A (11-20)-oriented surface of AlCCrTi (space group P-6m2) (5.8 Å slab) was studied in r2SCAN+rVV10, where its vacuum work function equals 3.6 eV.
A (0 0 1)-oriented surface of VW2 (space group I4/mmm) (13.9 Å slab) was studied in r2SCAN+rVV10+SOC, where its vacuum work function equals 4.3 eV.